First-principles data

| Formula | Space group | Method | Orbital moment of the most magnetic element [μB] |
|---|---|---|---|
| CoRu2Sb | Fm-3m, no. 225 | rVV10 | 0.134 |